isolated K⁰–La⁰ atom pair, lowest electronic state found, classical scattering by the repulsive part of the potential, by centre-of-mass energy by scalar-relativistic PBE0 (remark: not checked against measurements) => diffusion cross-section Q⁽¹⁾ at E = 100 eV 4.96 Å², diffusion cross-section Q⁽¹⁾ at E = 300 eV 2.92 Å², diffusion cross-section Q⁽¹⁾ at E = 1000 eV 1.45 Å², diffusion cross-section Q⁽¹⁾ at E = 3000 eV 0.722 Å²
isolated O⁰–Hg⁰ atom pair, lowest electronic state found, classical scattering by the repulsive part of the potential, by centre-of-mass energy by scalar-relativistic ωB97M-V (remark: not checked against measurements) => diffusion cross-section Q⁽¹⁾ at E = 100 eV 3.12 Å², diffusion cross-section Q⁽¹⁾ at E = 300 eV 1.90 Å², diffusion cross-section Q⁽¹⁾ at E = 1000 eV 0.991 Å², diffusion cross-section Q⁽¹⁾ at E = 3000 eV 0.480 Å²
an isolated pair of neutral He and Re atoms, lowest electronic state found, classical scattering by the repulsive part of the potential, by centre-of-mass energy by scalar-relativistic PBE0 (remark: not checked against measurements) => diffusion cross-section Q⁽¹⁾ at E = 100 eV 1.72 Å², diffusion cross-section Q⁽¹⁾ at E = 300 eV 0.907 Å², diffusion cross-section Q⁽¹⁾ at E = 1000 eV 0.392 Å², diffusion cross-section Q⁽¹⁾ at E = 3000 eV 0.157 Å²
isolated Cl⁰–Hf⁰ atom pair, lowest electronic state found, classical scattering by the repulsive part of the potential, by centre-of-mass energy by scalar-relativistic Hartree-Fock (remark: not checked against measurements) => diffusion cross-section Q⁽¹⁾ at E = 100 eV 4.28 Å², diffusion cross-section Q⁽¹⁾ at E = 300 eV 2.58 Å², diffusion cross-section Q⁽¹⁾ at E = 1000 eV 1.34 Å², diffusion cross-section Q⁽¹⁾ at E = 3000 eV 0.693 Å²